Computed values

amorphous In-Ga-O with In:Ga = 1:2, Ga atom (bonded to 4 O; 3.97 Å from the defect) at an O vacancy holding one H (charge +1; as H on metal; the missing O was bonded to 1 In and 2 Ga; nearest metals Ga at 1.9 Å, In at 2.2 Å, Ga at 2.3 Å, Ga at 3.1 Å and Ga at 3.7 Å) by r²SCAN (remark: such values missed their lab check; a learned potential made the glass) -> C_Q (e²qQ/h) of ⁷¹Ga 6.5 MHz, electric-field-gradient (EFG) asymmetry η 0.75
amorphous In-Ga-O with In:Ga = 1:5, Ga atom (bonded to 4 O at 1.84 to 1.90 Å), no defects, quench #6 by r2SCAN with semicore states (remark: such values missed their lab check; a learned potential made the glass) -> C_Q (e²qQ/h) of ⁷¹Ga 18.0 MHz
amorphous Ga-Zn-O with Ga:Zn = 2:1, Ga atom (bonded to 4 O at 1.83 to 1.88 Å) (the lower in coupling of 2 such), no defects, quench #8 by r2SCAN with semicore states (remark: such values missed their lab check; a learned potential made the glass) -> C_Q (e²qQ/h) of ⁷¹Ga 10.8 MHz
amorphous Ga$_2$O$_3$, Ga atom (bonded to 5 O; 2.38 Å from the defect) at interstitial H (charge -1; as a hydroxyl; nearest metals Ga at 2.4 Å, Ga at 2.4 Å, Ga at 2.5 Å, Ga at 3.0 Å and Ga at 3.2 Å) by r²SCAN (remark: such values missed their lab check; a learned potential made the glass; metals trap two of the electrons) -> C_Q (e²qQ/h) of ⁷¹Ga -8.4 MHz, electric-field-gradient (EFG) asymmetry η 0.66